When RhRuY₂Ge₂ in No. 26 is calculated with r2SCAN, the average QTAIM charge of Y is 1.66 e, the average QTAIM charge of Ru is -1.04 e, the average QTAIM charge of Rh is -1.12 e and the average QTAIM charge of Ge is -0.58 e. We ran r2SCAN on LiTbCu2P2 in P-3m1 and found that its average QTAIM charge of Li is 0.86 e, its average QTAIM charge of Tb is 1.69 e, its average QTAIM charge of Cu is 0.04 e and its average QTAIM charge of P is -1.32 e. When CeCsF₅ in No. 71 is calculated with r2SCAN, the average QTAIM charge of Cs is 0.95 e, the average QTAIM charge of Ce is 2.64 e and the average QTAIM charge of F is -0.72 e. When CrMo₂W in No. 216 is calculated with r2SCAN, the average QTAIM charge of W is -0.29 e, the average QTAIM charge of Mo is -0.01 e and the average QTAIM charge of Cr is 0.31 e.